DFT results

crystal & case & theory & remark & result \\
\hline
H interstitial near the amorphous Al2O3/amorphous SiO2 interface & 1.5 Å inside a-Al2O3 from interface 1, coordinated by 1 O (q = +1) or 2 Al (q = -1) & HSE & one site in one model; the H stays a proton, with its electrons on the stack's own atoms; this method missed its lab check & one third of the trace of the 27Al hyperfine tensor A, atom with the most spin, charge state 0 1107.0 MHz \\
an As vacancy near the interface of pseudomorphic In0.5Al0.5As on In0.5Ga0.5As(001) & 0.7 Å into the In0.5Ga0.5As from interface 1, at a site bonded to 1 Al + 1 Ga + 2 In & HSE & one site in one model; this method missed its lab check & one third of the trace of the 27Al hyperfine tensor A, atom with the most spin, charge state -2 254.3 MHz \\
single oxygen vacancy near the interface between (100)-oriented orthorhombic HfO2 and the amorphous Al2O3 beneath it & a-Al2O3 side, 5.1 Å from interface 2, site with 3 Al nearest neighbors & HSE & one site in one model; this method missed its lab check & one third of the trace of the 27Al hyperfine tensor A, atom with the most spin, charge state +1 726.4 MHz \\
an O vacancy near the interface of amorphous Al2O3 on monolayer WSe2 & 5.8 Å into the amorphous Al2O3 from interface 1, at a site bonded to 4 Al & HSE06+D3(BJ) & one site in one model; this method missed its lab check & one third of the trace of the 27Al hyperfine tensor A, atom with the most spin, charge state +1 325.0 MHz \\
H interstitial near the Al2O3/4H-SiC(0001) interface & 2.4 Å into a-Al2O3 from interface 2 (C-face 4H-SiC(000-1)/Al2O3), coordinated by 1 O in charge state +1, by 2 Al in charge state -1 & HSE & one site in one model; the H stays a proton, with its electrons on the stack's own atoms; this method missed its lab check & one third of the trace of the 27Al hyperfine tensor A, atom with the most spin, charge state 0 422.3 MHz \\